Simulation summary

When InTa3 (space group P4/mmm) (-1.2% biaxial strain in the (100) plane) is calculated with mBEEF, the calculated band gap Eg is 0.00 eV.